First-principles data

Q: What does a model fitted to full electron-phonon transport (PBEsol, on bands fitted to HSE06's, with spin-orbit coupling) give for ordered Mg0.5Hg0.5Te (space group I-42d) (carriers: holes)?
A: The highest direction-averaged hole power factor (PF), modeled by a fit to full matrix elements is 11 μW/(cm K²).

Q: What does r2SCANh, of the electrons alone, at long wavelengths give for Sm3AuO6 (space group P-1)?
A: The refractive index anisotropy (Δn) is 0.277 and the refractive index is 2.117.

Q: What does Boltzmann equation in r2SCAN give for Cu2MgSiTeS3 (space group Cm)?
A: The r2SCAN BTE coherent share of κ_lat at 300 K is 3.08 %, the r2SCAN Boltzmann-transport lattice thermal conductivity anisotropy (highest/lowest direction) at 300 K is 1.20, the worst-direction phonon thermal conductivity k_ph at 300 K (Boltzmann transport, r2SCAN) is 4.00 W/(m·K), the r2SCAN Boltzmann-equation mean phonon linewidth relative to frequency at 300 K is 3.21 % and the isotropic average of the lattice thermal conductivity at 300 K at the r2SCAN level is 4.53 W/(m·K).

Task: estimate the Boltzmann equation in r2SCAN result for Be2PN3 (space group Cmc21).
Answer: r2SCAN BTE coherent share of κ_lat at 300 K 0.17 %, r2SCAN Boltzmann-transport lattice thermal conductivity anisotropy (highest/lowest direction) at 300 K 1.42, worst-direction phonon thermal conductivity k_ph at 300 K (Boltzmann transport, r2SCAN) 96.47 W/(m·K), r2SCAN Boltzmann-equation mean phonon linewidth relative to frequency at 300 K 0.20 % and BTE-calculated mean phonon thermal conductivity κ_ph at 300 K using the r²SCAN functional 114.56 W/(m·K)

Task: estimate the r2SCAN+rVV10 result for Mg2ZnTe3(1 1 0) (space group Cmc21).
Answer: ionization energy 6.00 eV

Task: estimate the Kwant, on bands from HSE06 with spin-orbit coupling result for inverse spinel zinc orthostannate (space group Imma) (plane: (1 0 0), donors: 5, acceptors: 5, bias: 0.3, permittivity: 2.8) (remark: with a chosen permittivity of 2.8).
Answer: tunnel current density J_tun at a reverse voltage of 0.3 V -0.4 log₁₀ of A/cm², zero-bias tunnelling resistance-area product R_0A 2.4 log₁₀ of Ω cm² and peak forward tunneling current density -4.5 log₁₀ of A/cm²

Q: What does r2SCAN give for MnPdGe (space group P-62m)?
A: The calculated density is 8.42 g/cm^3, the energy above the lowest-energy combination of other phases is -23 meV/atom, the cohesion energy is 4.14 eV per atom and the density of states at the Fermi level is 0.41 per eV per atom.

Task: estimate the r2SCAN result for MnFe4Ga (space group P-3m1).
Answer: formation energy -0.06 eV per atom

Task: estimate the PBE0 result for HfSiO4 (space group I41/amd).
Answer: net magnetic moment μ 0.00 μ_B/atom

Q: What does HSE06 give for CuBe2GaS4 (space group I-42m)?
A: The calculated minimum direct band gap is 3.61 eV, the calculated SOC-corrected band gap is 3.39 eV, the calculated density is 3.52 g/cm^3 and the energy above the lowest-energy combination of other phases is 32 meV/atom.

Task: estimate the r2SCAN+U result for Fe9O10 (space group P-1).
Answer: mean linear CTE at 300 K (r2SCAN+U, full QHA) 10.2 ppm/°C and proportion of the positive part of the thermal expansion coefficient α at 300 K cancelled by phonons with Grüneisen parameter γ < 0, from r2SCAN with a Hubbard U correction 0.00 %

Q: What does HSEsol give for ZrSnTe4 (space group Cmc21)?
A: The atomic volume is 31.3 Å3/atom.

Task: estimate the r2SCAN+rVV10 result for the (100) surface of Cu2CdSnSe2S2 (space group C2).
Answer: E_surf 0.44 J/m2

Task: estimate the perturbation theory (r2SCAN) result for Bi2SnS4 (space group R-3m).
Answer: ε_inf specified in the AMSET settings 14.2

Q: What does DD-RSH-CAM with spin-orbit coupling give for LaZnGeH (space group P3m1)?
A: The calculated E_gap is 0.42 eV.

Q: What does phonons alone in r2SCAN, at 300 K give for Ba2Cd6Sn3 (space group P-62m)?
A: The electronic mean free path ℓ at T = 300 K calculated with r²SCAN is 4.3 nm.